First-principles data

Within ωB97X-D3(BJ), the reactant complex of the gas-phase oxygen transfer TaHCp2 + N2O → TaH(O)Cp2 + N2 (S = 1) is found to have an interatomic distance R(N-O) for the bond cleaved during the reaction of 1.24 Å, a Mayer bond order of the reaction's scissile N–O bond of 1.55, a Ta–O distance (bond formed in the reaction) of 3.80 Å and a Ta-O Mayer bond order (bond formed by the reaction) of 0.07.